Sc2AsSe (space group R-3m), (11-20) surface, 3.8 Å film; PBEsol; surface energy σ: 1.12 J/m^2
InGaAl2Sb4 (space group P-42m), neutral Sb_{i} center, supercell size: 32 atoms; BEEF-vdW; density of electronic states g(E) within roughly 0.4 eV on either side of the Fermi level: 0.416 states/eV per atom
InSbTe3 (space group Pnma), isolated sheet, 2-layer slab; rVV10; ionisation energy: 5.13 eV
BeH2 (space group I-42d), neutral H_{i} center, supercell size: 48 atoms; r2SCAN; maximum host-atom displacement Δr_max: 0.516 Å
CsHg2TlTeSe3 (space group P1); PET-MAD-S 1.6+D3(BJ) (machine-learned potential); cell volume per atom: 35.8 Å^3/atom
TaS2 (space group R-3m), Bi substituting for S (site 1 of 2), 1 in 16; HSE06+D3(BJ); density of electronic states g(E) within roughly 0.4 eV on either side of the Fermi level: 0.382 states/eV per atom
NbVFe2 (space group P4/mmm), neutral Nb vacancy, 32-atom cell; r2SCAN (remark: doubtful); average nearest-neighbor outward relaxation at the defect site: -0.066 Å; maximum host-atom displacement Δr_max: 0.112 Å
IrAsTe (001) surface (space group P213), t_film = 15.4 Å; HSE06; computed band-gap energy: 0.89 eV